Computed values

1. MnFe4Pd5 in P2/m: MACE-MPA-0 (machine-learned potential) bulk modulus K 160 GPa
2. AsGaInN in P3m1, No. 156, +3% uniaxial strain along [0001]: PBE+D3(BJ) cell volume per atom 20 Å3/atom
3. O6Pb2TiZr in Pmm2, No. 25, +2.4% biaxial strain in the (010) plane, other dimensions held: DFT (PBE) calculated minimum direct energy gap 2.463 eV
4. Se8SnTaTi2 in P2/m, No. 10, +1.12% shear strain between [100] and [010]: DFT-LDA electronic density of states near the Fermi level (within about 0.4 eV) 0.386 states/eV per atom
5. Sb2SeSn2Te4 in Cm, No. 8: DFT (PBEsol) formation energy from the elements -0.2 eV per atom
6. L12 Co3Ta in Pm-3m, No. 221, -0.75% biaxial strain in the (110) plane: CHGNet 0.3.0 (machine-learned potential) E_strained − E_unstrained 1.324 meV atom⁻¹, half-trace of the in-plane stress tensor (compression negative) -2.389 GPa
7. S4Se2Sn3 in P-3m1, No. 164, +1.5% biaxial strain in the (0001) plane: PBE+D3(BJ) m_h* (harmonic average over directions) 0.594 mₑ
8. FeMn3Si4 in R3, No. 146: DFT-LDA electronic density of states near the Fermi level (within about 0.2 eV) 0.757 states/eV per atom, spin polarisation in the vicinity of the Fermi level -41.26 %, largest on-site spin moment 0.908 μ_B
9. CdHgSSe in P3m1, No. 156: DFT (PBE) lowest optical phonon frequency at Γ (imaginary shown as negative) 27.91 cm^-1
10. HfZrO4 in I41/a: DFT (r2SCAN) cell volume per atom 11 Å3/atom
11. Ge4SnTe5 in Cm, No. 8: DFT (PBEsol) cell volume per atom 27 Å3/atom
12. TiNbCo6 in P-6m2: optB86b-vdW magnetic moment 0.0 μB per atom
13. GeTi in F-43m, No. 216: GW (G₀W₀@PBE) calculated band gap E_g 0.5 eV
14. CaLa2MoO6 in R-3, No. 148: DFT (PBE) electronic density of states near the Fermi level (within about 0.2 eV) 0.508 states/eV per atom, spin polarisation in the vicinity of the Fermi level 100 %, largest on-site spin moment 1.522 μ_B
15. As3Ga2In4P3 in Cm, No. 8: DFT (PBEsol) d_min(P–first shell) 2.413 Å, first-shell P bond distance (max.) 2.557 Å
16. Gd2N3Ti in Immm, No. 71, -2% biaxial strain in the (100) plane: DFT (PBEsol) unit-cell parameter a 3.302 Å, unit-cell parameter b 4.622 Å, lattice parameter c 9.799 Å, mass density 8.981 g/cc, mean NN distance 2.248 Å, d_min(Ti–first shell) 2.179 Å
17. KLaHf2S6 in P4/mmm: DFT (PBEsol) CBM effective mass 0.23 mₑ
18. Si3Sn5 in P-43m, No. 215: PET-MAD-S 1.6 (machine-learned potential) cell volume per atom 29 Å3/atom
19. Y2ScAlO6 in P-6m2, at 6 GPa: DFT (r2SCAN) calculated minimum direct energy gap 3.758 eV
20. FeSn2 in Fmmm, No. 69, +2% uniaxial strain along [001], other dimensions held: DFT (PBEsol) electronic density of states near the Fermi level (within about 0.4 eV) 0.543 states/eV per atom, largest on-site spin moment 1.732 μ_B, E_strained − E_unstrained 4.424 meV atom⁻¹, σ (uniaxial, tension positive) 3.805 GPa [experiment: unstrained FeSn2 (C16 (CuAl2 type), I4/mcm): ordered moment 1.64 μB (for Fe, 5 K)]
21. PtSiZr in F-43m, No. 216, -0.5% biaxial strain in the (001) plane: DFT (PBE) lowest optical phonon frequency at Γ (imaginary shown as negative) 206.6 cm^-1
22. Hf2O8SiTi in Cmm2, No. 35, -1% biaxial strain in the (100) plane: DFT (PBE) unit-cell parameter a 6.577 Å, unit-cell parameter b 6.549 Å, lattice parameter c 6.046 Å, mass density 7.152 g/cc, mean NN distance 1.896 Å, d_min(Si–first shell) 1.805 Å
23. CrSSeZn in Cm, No. 8: DFT (PBE) (remark: not the ground state) electronic density of states near the Fermi level (within about 0.4 eV) 0.533 states/eV per atom, largest on-site spin moment 3.144 μ_B
24. Al2CS in R3m, No. 160: PBE+D3 (remark: doubtful: it includes the strain energy of another functional's geometry) formation energy from the elements -0.5 eV per atom